amorphous ternary oxide containing gallium and zinc in a mole ratio of 1 to 2, O atom (bonded to 1 Ga and 3 Zn; 3.80 Å from the defect) at an O vacancy holding two H (charge 0; as two H on metals; the missing O was bonded to 2 Ga and 1 Zn; nearest metals Ga at 1.8 Å, Zn at 2.0 Å, Zn at 2.5 Å, Zn at 2.6 Å and Zn at 3.5 Å) by LAK on r²SCAN geometries (remark: such values missed their lab check; a learned potential made the glass; includes a lasting rearrangement of the glass) → electric quadrupole coupling constant C_Q of the O-17 nucleus 2.78 MHz
the fifth transition state in the aqueous cleavage of the Si-N bond of Si(OSiH3)2(NH2)-NHSiH3 (a cluster model of silicon oxynitride) by water (helped by H3PO4), 3 further explicit waters, etchant at 1 mol/L, associative path; at this point: Si-O breaks by ωB97M-V/SMD//B3LYP-D4 → Wiberg bond index of the Si–N bond to the leaving group 0.47, central Si atomic charge (IAO) 1.81 e, intrinsic atomic orbital (IAO) charge of the departing nitrogen -0.93 e
amorphous TiO<sub>2</sub> with 4.1 OH per 100 Å² of surface, reaction O-H* + MoO2Cl2 → O-MoO2Cl* + HCl at a full inhibitor layer of butanethiol (bound by BuSH + OH* → C4H9S* + H2O; 2.7 per nm²), surface cell area 1.46 nm², p = 10 Pa by transition-state theory on ωB97M-V//r²SCAN+rVV10 (remark: not checked against measurements; an unconfirmed saddle; one patch of a glass that a learned potential made; other bonds change too; the separated products may be too high; with estimated vibrations) → log10(net TOF / s⁻¹) at 250 °C, without competing reactions 4.1, log10(net TOF / s⁻¹) at 400 °C, without competing reactions 3.5, log10(net TOF / s⁻¹) at 550 °C, without competing reactions 2.8
AlAs, Si replacing As (Si<sub>As</sub>) by HSE06 hybrid DFT (remark: not checked against measurements) → ZPL energy for electron capture by the 0 charge state 1.40 eV, lattice reorganization energy λ (e⁻ capture, initial q = 0) 0.29 eV, mean phonon energy ħω for electron capture at q = 0 42 meV, Huang–Rhys factor S (lower bound, electron capture, q = 0) 6.9, classical NMP barrier (e⁻ capture, initial charge state 0) 1.06 eV, luminescence peak if a centre of charge 0 captures an electron radiatively 1.11 eV
amorphous Al<sub>2</sub>O<sub>3</sub> film on amorphous InGaZnO<sub>4</sub>, O atom (bonded to 2 Ga at 1.92 to 1.93 Å and 2 Zn at 1.97 to 2.01 Å; 3.5 Å into the amorphous InGaZnO4 from the interface) in a stack by HSE06 ΔSCF (remark: atoms' shifts narrowly missed their lab check; one small model of the interface) → oxygen 1s binding energy minus its average over the interior of the amorphous InGaZnO<sub>4</sub> layer 1.42 eV
Al<sub>4</sub>Ca [I4/mmm, No. 139], migration of a lattice Al atom into a neighboring V_Al site, 2.55 Å hop from the Al 4e site to a symmetry-equivalent site, Δr = (0, 0, 0.23) in fractional coordinates by PBEsol + a wind-force scattering model (remark: the same calculation in r2SCAN missed its lab check; the scattering model may not suit this case) → K (= Z*<sub>w</sub>·ρ, j ∥ jump direction, negative along the electron flow) -174 micro-ohm cm
BP [F-43m, No. 216], 1/2[1-10](110) slip by PBEsol on r²SCAN geometries (remark: not checked against measurements) → unstable stacking fault energy γ<sub>usf</sub> with relaxation only normal to the slip plane 4681 mJ/m²
the aqueous cleavage of the Si-O bond of Si(OSiH3)2F-OSiH3 (a cluster model of SiO2) by water (helped by H3PO4), 3 further explicit waters, etchant at 1 mol/L, associative path by PBE0-D3(BJ)/SMD//B3LYP-D4 (remark: this method missed its lab check; the change with temperature is unreliable) → lg(k/s⁻¹) per bond from Eyring theory at 80 °C and c(etchant) = 1 mol/L 1.7, lg(k/s⁻¹) per bond from Eyring theory at 160 °C and c(etchant) = 1 mol/L 1.7
an isolated pair of neutral Co and Cu atoms, lowest electronic state found, spin-unrestricted by scalar-relativistic Hartree-Fock (remark: unlike r2SCAN's) → excess of α over β electrons at an interatomic distance of 1.6 Å 4, excess of α over β electrons at an interatomic distance of 1.8 Å 4, excess of α over β electrons at an interatomic distance of 2 Å 4
amorphous In-Ga-Zn oxide (In:Ga:Zn = 1:3:2), Ga atom (bonded to 4 O; 3.66 Å from the defect) at an O vacancy holding one H (charge -1; as H on metal; the missing O was bonded to 1 In, 1 Ga and 2 Zn; nearest metals Zn at 1.4 Å, Ga at 1.6 Å, Zn at 2.3 Å, In at 2.4 Å and Ga at 3.4 Å) by LAK on r²SCAN geometries (remark: such values missed their lab check; a learned potential made the glass; it may ionize in a larger cell; metals trap two of the electrons, and in HSE06 such forms are almost never as stable as charge +1) → gallium-71 quadrupolar coupling C_Q 20.3 MHz
Cu [Fm-3m, No. 225], substitutional Sc on the Cu site at the (111) extrinsic stacking fault by PBEsol on r²SCAN geometries (remark: not checked against measurements) → E<sub>seg</sub> at the site nearest the fault plane, negative for binding -0.048 eV
W at the coincidence interface of Ru(0001) with β-Si<sub>3</sub>N<sub>4</sub>(0001), most open Ru site, solute density 1/1.58 nm⁻², coincidence cell 25:3, twist 30°, ε(Si<sub>3</sub>N<sub>4</sub>) = 2.6%, 2.6% by r2SCAN meta-GGA (remark: not checked against measurements; an idealized interface, with no sites tried inside the Si3N4) → energy change on moving the solute from a substitutional site in bulk Ru to the segregation site 0.04 eV